First-principles data

compound	system	method	remark	isotropic HFC of ⁸⁷Sr [MHz]	axial hyperfine constant b(⁸⁷Sr) (with A∥ = a + 2b) [MHz]
tetragonal SrTiO3	V_Ti-V_O associate, charge -1, spin 1/2, on the O site with 4 Sr and 2 Ti at a mean 2.49 Å, about C1 symmetry, nucleus: Sr with 11 O at 2.49 to 2.92 Å, 2.49 Å from the atom with the most spin	PBEsol on HSE06 geometries	this charge is never the stable one; some of the distortion may be the host's own; the isotropic part lacks core polarization	2.66	-0.25